First-principles data

At the HSE06@PBE level, rhombohedral LiICl2 [R-3m] (at 3 GPa) shows a calculated smallest direct gap of 2.831 eV.

According to DFT (PBE), rocksalt InN [Fm-3m] has a lattice constant a of 4.700 Å, a density of 8.243 g/cm³ and a mean distance to the nearest neighbour of 2.350 Å. In experiments on InN (hexagonal, P63mc), the density is 6.88 g/cm³ (298 K).

At the DFT (PBEsol) level, cubic Pt [Fm-3m] shows a density of states within about 0.2 eV of the Fermi level of 1.791 states/eV per atom, a mean Fermi velocity of 4.367 10⁵ m/s, a shear modulus (Hill average) of 66.00 GPa, a Young's modulus (Hill average) of 184.0 GPa, an elastic constant C11 of 358.2 GPa and an elastic constant C12 of 255.6 GPa. As measured, it has a shear modulus of 61 GPa (fcc, commercial purity), a Young's modulus of 165 GPa (298 K), a C11 of 347 GPa (fcc) and a C12 of 250.7 GPa (cubic, single crystal).

At the DFT (PBEsol) level, Ba2ZrPbO6 [Fm-3m] (-2% biaxial strain in the (111) plane) shows a calculated band gap of 2.54 eV.